compound  symmetry  case  functional  remark  result
TaFePt2  I4/mmm  spins parallel  LDA  -  total magnetic moment per atom 0.6 μ_B/atom
SrMg2As2O8  R-3  -  TASK  -  average electron effective mass 0.54 m_0
Ca4AsSe2Cl  I4/mmm  -  SCAN+rVV10  doubtful  harmonic average of the effective mass of holes over crystal directions 0.599 m_0
Ca5Ir3S12 (calcium iridium sulfide)  P-62m  under uniaxial strain of +0.8% in the [1-100] direction  MACE-MPA-0 (machine-learned potential)  -  volume 21 Å³ per atom